Within DFT-PBEsol, Fr9SbAs2 [Immm] is found to have an enthalpy of formation of -0.21 eV atom⁻¹.
Within DFT-PBEsol, Mg2PbHg4Te7 [R3m] is found to have an enthalpy of formation of -0.32 eV atom⁻¹.
Sn<sub>2</sub>Zn<sub>3</sub>Te<sub>2</sub>O<sub>3</sub> [No. 1] was studied in r2SCAN+D3(BJ)-ATM, where its enthalpy of formation equals -0.89 eV atom⁻¹.
Ti<sub>3</sub>Au<sub>3</sub>Zn<sub>3</sub>Al<sub>2</sub>Ga [No. 2] (ordered, space group P-1, 56% unlike pairs) was studied in DFT (r2SCAN), where its enthalpy of formation equals -0.40 eV atom⁻¹.
Within PET-MAD-S 1.6 (machine-learned potential), Au6Cd [R-3] is found to have an enthalpy of formation of -0.02 eV atom⁻¹.
CaLa<sub>2</sub>Ni<sub>4</sub>Ga<sub>2</sub> [No. 12] was studied in DFT (r2SCAN), where its enthalpy of formation equals -0.47 eV atom⁻¹.
ZrAgAl [P-62m] was studied in PET-MAD-S 1.6 (machine-learned potential), where its enthalpy of formation equals -0.27 eV atom⁻¹.
Within DFT (r2SCAN), Ni3Ir2PtCu9 [Cm] (remark: doubtful) is found to have an enthalpy of formation of 0.03 eV atom⁻¹.
Within LAK, Mo<sub>3</sub>Ru<sub>2</sub> [No. 166] (remark: doubtful: it includes the strain energy of another functional's geometry) is found to have an enthalpy of formation of 0.28 eV atom⁻¹.
Within DFT (LDA), HfAuCuIn [No. 216] is found to have an enthalpy of formation of -0.31 eV atom⁻¹.
Within DFT (r2SCAN), Sr<sub>3</sub>RhC<sub>3</sub>P<sub>2</sub>N [No. 6] is found to have an enthalpy of formation of -0.46 eV atom⁻¹.
CaB2Se4 [Cccm] was studied in LAK, where its enthalpy of formation equals -0.72 eV atom⁻¹.
Within DFT-PBEsol, ordered Mg<sub>0.5</sub>Cd<sub>0.5</sub>Zn<sub>2</sub>P<sub>2</sub> [No. 12] is found to have an enthalpy of formation of -0.23 eV atom⁻¹.
Within r2SCAN+D3(BJ), LuVAsO [Pmma] is found to have an enthalpy of formation of -1.93 eV atom⁻¹.
Within DFT (r2SCAN), Ti<sub>2</sub>TaAlIr<sub>4</sub>Pt<sub>8</sub> [No. 42] is found to have an enthalpy of formation of -0.79 eV atom⁻¹.
Within BEEF-vdW, Ta4MoSe10 [Cm] is found to have an enthalpy of formation of -0.74 eV atom⁻¹.
ordered Cs<sub>0.5</sub>K<sub>1.5</sub>S [No. 72] was studied in DFT (r2SCAN), where its enthalpy of formation equals -1.24 eV atom⁻¹.
Within DFT (LDA), GaAlNBi [Pmn21] (remark: doubtful: it includes the strain energy of another functional's geometry) is found to have an enthalpy of formation of -0.21 eV atom⁻¹.
Within DFT (r2SCAN), Li4FeP2 [Immm] is found to have an enthalpy of formation of -0.35 eV atom⁻¹.
Within DFT (r2SCAN), Hf<sub>5</sub>ZrAlAs<sub>2</sub> [No. 38] is found to have an enthalpy of formation of -0.71 eV atom⁻¹.
CoRuNi<sub>4</sub>Zn<sub>2</sub>C<sub>2</sub> [No. 139] was studied in rev-vdW-DF2 (remark: doubtful: it includes the strain energy of another functional's geometry), where its enthalpy of formation equals -0.05 eV atom⁻¹.
Sr2CaIrS6 [P21/c] was studied in DFT-PBEsol, where its enthalpy of formation equals -1.29 eV atom⁻¹.
Cs2MgCdP2 [P-4m2] was studied in PET-OMat-S (machine-learned potential), where its enthalpy of formation equals -0.50 eV atom⁻¹.
Within HSE06+D3(BJ), C<sub>6</sub>H<sub>6</sub>Te<sub>6</sub> [No. 14] (remark: doubtful: it includes the strain energy of another functional's geometry) is found to have an enthalpy of formation of 0.35 eV atom⁻¹.
Within optB86b-vdW, RuPd<sub>4</sub>CoSi<sub>3</sub> [No. 38] (remark: doubtful: it includes the strain energy of another functional's geometry) is found to have an enthalpy of formation of -0.50 eV atom⁻¹.
Cu2As2SeS [Pc] was studied in SevenNet-l3i5 (machine-learned potential) (remark: doubtful: it includes the strain energy of another functional's geometry), where its enthalpy of formation equals -0.05 eV atom⁻¹.
Within PET-MAD-S 1.6+D3(BJ) (machine-learned potential), AgSbF<sub>4</sub> [No. 123] is found to have an enthalpy of formation of -1.96 eV atom⁻¹.
Within hybrid DFT (HSE06), Ag2POF5 [Imm2] is found to have an enthalpy of formation of -1.92 eV atom⁻¹.
ZnBi2 [P-3m1] was studied in hybrid DFT (HSE06), where its enthalpy of formation equals 0.13 eV atom⁻¹.
Ag<sub>3</sub>ZrSe<sub>4</sub> [No. 7] was studied in DFT (r2SCAN) (remark: doubtful: it includes the strain energy of another functional's geometry), where its enthalpy of formation equals -0.49 eV atom⁻¹.
Within DFT-PBEsol, SnCd<sub>4</sub>Te<sub>5</sub> [No. 160] is found to have an enthalpy of formation of -0.28 eV atom⁻¹.
Within hybrid DFT (HSE06), Na<sub>2</sub>MgZrSeS<sub>3</sub> [No. 12] (ordered, space group C2/m, 50% unlike pairs) is found to have an enthalpy of formation of -1.55 eV atom⁻¹.